Computed values

With DFT-LDA, we obtain for Sn3Si4 [C2/m, no. 12] a DOS within ~0.4 eV of EF of 0.050 states/eV per atom.

With DFT-LDA, we obtain for a (11-20)-oriented surface of B8 AlP (5.4 Å slab) a WF of 5.59 eV.

With DFT (PBEsol), we obtain for substitutional In on the Sb site (InSb) in half-Heusler RhMnSb (1 in every 8 substituted) an energy of substitution of 1.16 eV.

Calculations on substitutional Li on the Mg site (LiMg) in Cu3Ni2Mg [P6/mmm, no. 191] (1 in every 6 substituted) with DFT (PBEsol) yield a DOS within ~0.4 eV of EF of 0.785 states/eV per atom.

With HSE06 hybrid DFT, we obtain for CuPAsN [C2, no. 5] a calculated band gap of 0.00 eV.

Calculations on YLaO3 [P-6m2, no. 187] with r2SCAN meta-GGA yield an atomic volume of 20.6 Å3/atom.

Calculations on a (10-10)-oriented surface of SnRh2Y [P63/mmc, no. 194] (11.5 Å slab) with AM05 (remark: doubtful: it includes the strain energy of another functional's geometry) yield a γ_surf of 1.82 J/m^2.

With DFT-LDA, we obtain for substitutional P on the N site (PN) (next to 3 Al and 1 Sc) in AlGaScN3 [P63mc, no. 186] (1 in every 18 substituted) a calculated largest Eg near the Fermi energy of 2.240 eV and a calculated ε(lowest unoccupied) − ε(highest occupied) of 2.240 eV.

With HSE06 hybrid DFT, we obtain for In3Bi3Se3S5 [P1] a calculated band gap of 0.00 eV.

With rVV10, we obtain for substitutional Se on the Te site (SeTe) (site 5 of 7) in Bi2Sb4S2Te7 [P3m1, no. 156] (1 in every 21 substituted) (remark: doubtful: the cells may differ in a second way, such as a distortion that only some of them made, so their differences needn't come from the stated change) an energy of substitution of -0.28 eV.

Calculations on a (100)-oriented surface of Sn2RhLa [Cmcm, no. 63] (11.3 Å slab) with HSE12s yield a DOS within ~0.2 eV of EF of 0.556 states/eV per atom.

Calculations on a neutral native Mg interstitial (Mg_i) in Al3ZnMg3Ge2 [P31m, no. 157] (periodic cell with 27 atoms) with r²SCAN+SOC yield a DOS within ~0.4 eV of EF of 0.311 states/eV per atom.